First-principles data

* InGa2N3 (space group Cmc2_1): HSE06 min[E_CB2(k) − E_CB1(k)] for k near the CBM (HSE06, up to 5 eV) 2.64 eV
* Mg3Ga2Se6 (space group C2), carriers: electrons: HSE06 min[E_CB2(k) − E_CB1(k)] for k near the CBM (HSE06, up to 5 eV) 1.06 eV